Calculated properties

Task: estimate the rev-vdW-DF2 result for c-C(CHC)CCHCHCCH(O)/Ru(10-15).
Answer: shortest bond from adsorbate C to surface Ru 1.97 Å, shortest bond from adsorbate O to surface Ru 2.03 Å, longest C-C bond length within the adsorbate 1.56 Å and C-O bond length within the adsorbate 1.43 Å